Simulation summary

SevenNet-l3i5 (machine-learned potential) predicts that C2SbSiTi4 in P-6m2 has a Hill shear modulus of 64.23 GPa, a Hill-averaged Young's modulus of 167.7 GPa, a stiffness matrix element C11 of 226.7 GPa, a stiffness matrix element C12 of 101.2 GPa, a stiffness matrix element C13 of 100.8 GPa and a stiffness matrix element C33 of 231.8 GPa.
SOGGA gives cesium magnesium bismuth bromide (CsMgBiBr6) in P312 a Hill shear modulus of 4.61 GPa, a Hill-averaged Young's modulus of 12.35 GPa, a stiffness matrix element C11 of 23.28 GPa, a stiffness matrix element C12 of 12.51 GPa and a stiffness matrix element C13 of 9.43 GPa.
PET-OMat-S (machine-learned potential) gives the Zr-Cu-Ni-Ga compound ZrCu3NiGa in R3m a Hill shear modulus of 45.08 GPa, a Hill-averaged Young's modulus of 121.8 GPa, a highest Γ-point phonon frequency of the simulation cell of 347.5 1/cm, a Poisson's ratio νH in the Hill approximation of 0.351, a longitudinal acoustic velocity (polycrystalline average) of 4.878 km s⁻¹ and a polycrystalline transverse sound velocity of 2.338 km s⁻¹.
Experiment gives AlAs (F-43m) a shear modulus of 42.4 GPa, a Young's modulus of 116 GPa, a C11 of 120.2 GPa, a C12 of 57 GPa and a C44 of 57.2 GPa (zinc blende, 300 K). LDA gives aluminum arsenide (AlAs) a Hill shear modulus of 41.19 GPa, a Hill-averaged Young's modulus of 104.6 GPa, a stiffness matrix element C11 of 112.8 GPa, a stiffness matrix element C12 of 57.10 GPa and a stiffness matrix element C44 of 53.58 GPa.
PET-MAD-S 1.6 (machine-learned potential) gives potassium aluminum silicide (KAlSi) in P-6m2 a Hill shear modulus of 27.40 GPa, a Hill-averaged Young's modulus of 66.26 GPa, a stiffness matrix element C11 of 122.4 GPa, a stiffness matrix element C12 of 37.05 GPa, a stiffness matrix element C13 of 7.07 GPa and a stiffness matrix element C33 of 45.62 GPa.
PET-OMat-S (machine-learned potential) gives the Ti-Ir-Al compound TiIr2Al in I4/mmm a Hill shear modulus of 102.3 GPa, a Hill-averaged Young's modulus of 266.7 GPa, a stiffness matrix element C11 of 330.5 GPa, a stiffness matrix element C12 of 180.3 GPa, a stiffness matrix element C13 of 173.8 GPa and a stiffness matrix element C33 of 319.5 GPa.
MACE-MPA-0+D3(BJ) (machine-learned potential) predicts that AlAsSeSn in P3m1 has a Hill shear modulus of 13.92 GPa, a Hill-averaged Young's modulus of 34.59 GPa, a stiffness matrix element C11 of 72.92 GPa, a stiffness matrix element C12 of 23.45 GPa, a stiffness matrix element C13 of 9.24 GPa and a stiffness matrix element C33 of 19.19 GPa.
PET-OMAD-S (machine-learned potential) gives In2AlNSb2 in I-4m2 (remark: doubtful: the cell is unstable against strain in DFT) a Hill shear modulus of 23.36 GPa, a Hill-averaged Young's modulus of 62.42 GPa, a stiffness matrix element C11 of 94.62 GPa, a stiffness matrix element C12 of 46.07 GPa, a stiffness matrix element C13 of 52.09 GPa and a stiffness matrix element C33 of 82.63 GPa.
MACE-MPA-0 (machine-learned potential) gives CuLiS2Se2SnZn in P1 a Hill shear modulus of 20.86 GPa, a Hill-averaged Young's modulus of 54.28 GPa, a highest Γ-point phonon frequency of the simulation cell of 372.9 1/cm, an enthalpy of mixing ΔH_mix from the C2 end members Cu2ZnSnS2Se2 and Li2ZnSnS2Se2 of 4.501 meV per atom, a Poisson's ratio νH in the Hill approximation of 0.301 and a longitudinal acoustic velocity (polycrystalline average) of 4.098 km s⁻¹.
GGA-PBEsol predicts that LuIn3O4F4 in P1 has a Hill shear modulus of 38.98 GPa, a Hill-averaged Young's modulus of 105.6 GPa, a highest Γ-point phonon frequency of the simulation cell of 615.4 1/cm, an enthalpy of mixing ΔH_mix from the P21/c end members InOF and LuOF of 11.95 meV per atom, a Poisson's ratio νH in the Hill approximation of 0.355 and a longitudinal acoustic velocity (polycrystalline average) of 4.934 km s⁻¹.
PET-MAD-S 1.6 (machine-learned potential) gives LiHfNO in P-6m2 a Hill shear modulus of 78.11 GPa, a Hill-averaged Young's modulus of 203.4 GPa, a stiffness matrix element C11 of 248.5 GPa, a stiffness matrix element C12 of 176.3 GPa, a stiffness matrix element C13 of 59.13 GPa and a stiffness matrix element C33 of 466.2 GPa.
SevenNet-l3i5 (machine-learned potential) predicts that rubidium bismuth selenide (RbBiSe2) in R-3m has a Hill shear modulus of 14.05 GPa, a Hill-averaged Young's modulus of 35.75 GPa, a stiffness matrix element C11 of 47.64 GPa, a stiffness matrix element C12 of 15.69 GPa, a stiffness matrix element C13 of 16.79 GPa and a stiffness matrix element C33 of 42.20 GPa.
SevenNet-0 (machine-learned potential) predicts that the Sr-Mg-Au-Ga compound SrMgAu2Ga2 in P-3m1 has a Hill shear modulus of 12.71 GPa, a Hill-averaged Young's modulus of 35.32 GPa, a stiffness matrix element C11 of 96.45 GPa, a stiffness matrix element C12 of 66.89 GPa, a stiffness matrix element C13 of 34.50 GPa and a stiffness matrix element C33 of 55.35 GPa.
GGA-PBEsol gives ZrSnTe4 in I-4 a Hill shear modulus of 4.27 GPa, a Hill-averaged Young's modulus of 11.66 GPa, a stiffness matrix element C11 of 17.76 GPa, a stiffness matrix element C12 of 11.15 GPa, a stiffness matrix element C13 of 13.21 GPa and a stiffness matrix element C33 of 22.05 GPa.
SevenNet-l3i5+D3(BJ) (machine-learned potential) gives CaAl2O4 in Fd-3m a Hill shear modulus of 42.59 GPa, a Hill-averaged Young's modulus of 117.3 GPa, a stiffness matrix element C11 of 182.5 GPa, a stiffness matrix element C12 of 148.2 GPa, a stiffness matrix element C44 of 76.96 GPa and a Poisson's ratio νH in the Hill approximation of 0.378.
SevenNet-l3i5 (machine-learned potential) gives lutetium gold oxide (Lu3AuO6) in P-1 a Hill shear modulus of 65.70 GPa, a Hill-averaged Young's modulus of 172.3 GPa, a Poisson's ratio νH in the Hill approximation of 0.312, a longitudinal acoustic velocity (polycrystalline average) of 4.803 km s⁻¹, a polycrystalline transverse sound velocity of 2.512 km s⁻¹ and a Debye temperature from elastic constants of 355.4 K.
MACE-MPA-0+D3(BJ) (machine-learned potential) gives Al4As2GeSe in I-42m a Hill shear modulus of 31.22 GPa, a Hill-averaged Young's modulus of 83.01 GPa, a stiffness matrix element C11 of 112.4 GPa, a stiffness matrix element C12 of 70.49 GPa, a stiffness matrix element C13 of 65.76 GPa and a stiffness matrix element C33 of 103.5 GPa.
GGA-PBEsol predicts that CsKSSe in P3m1 has a Hill shear modulus of 8.07 GPa, a Hill-averaged Young's modulus of 20.74 GPa, a stiffness matrix element C11 of 30.03 GPa, a stiffness matrix element C12 of 16.46 GPa and a stiffness matrix element C13 of 9.69 GPa.
GGA-PBEsol predicts that Ca4Cl5F3 in Pm has a Hill shear modulus of 13.56 GPa, a Hill-averaged Young's modulus of 35.70 GPa, a highest Γ-point phonon frequency of the simulation cell of 358.5 1/cm, a Poisson's ratio νH in the Hill approximation of 0.317, a longitudinal acoustic velocity (polycrystalline average) of 4.216 km s⁻¹ and a polycrystalline transverse sound velocity of 2.183 km s⁻¹.
PET-OMat-S+D3(BJ) (machine-learned potential) gives GeHgLi2S2Se2 in C2 a Hill shear modulus of 15.52 GPa, a Hill-averaged Young's modulus of 41.45 GPa, a Poisson's ratio νH in the Hill approximation of 0.336, a longitudinal acoustic velocity (polycrystalline average) of 3.632 km s⁻¹, a polycrystalline transverse sound velocity of 1.807 km s⁻¹ and a Debye temperature from elastic constants of 214.7 K.
PET-OMat-S+D3(BJ) (machine-learned potential) predicts that AsAu2PSe8 in P1 has a Hill shear modulus of 10.30 GPa, a Hill-averaged Young's modulus of 26.01 GPa, a highest Γ-point phonon frequency of the simulation cell of 429.8 1/cm, an enthalpy of mixing ΔH_mix from the P-1 end members AuPSe4 and AuAsSe4 of 0.359 meV per atom and a Poisson's ratio νH in the Hill approximation of 0.263.
MACE-MPA-0 (machine-learned potential) predicts that titanium tin oxide (Ti2Sn2O7) in C2/m has a Hill shear modulus of 25.56 GPa, a Hill-averaged Young's modulus of 63.40 GPa, a Poisson's ratio νH in the Hill approximation of 0.240, a longitudinal acoustic velocity (polycrystalline average) of 4.114 km s⁻¹, a polycrystalline transverse sound velocity of 2.405 km s⁻¹ and a Debye temperature from elastic constants of 320.5 K.
PET-OMAD-S (machine-learned potential) gives Al5As4InP2 in P3m1 a Hill shear modulus of 34.92 GPa, a Hill-averaged Young's modulus of 89.91 GPa, a stiffness matrix element C11 of 121.1 GPa, a stiffness matrix element C12 of 52.94 GPa, a stiffness matrix element C13 of 36.09 GPa and a stiffness matrix element C33 of 141.7 GPa.
PET-MAD-S 1.6 (machine-learned potential) gives Al2BNP2 in Cm a Hill shear modulus of 85.66 GPa, a Hill-averaged Young's modulus of 209.9 GPa, a Poisson's ratio νH in the Hill approximation of 0.225, an empirical-model Hv of 12.93 GPa, a longitudinal acoustic velocity (polycrystalline average) of 9.277 km s⁻¹ and a polycrystalline transverse sound velocity of 5.526 km s⁻¹.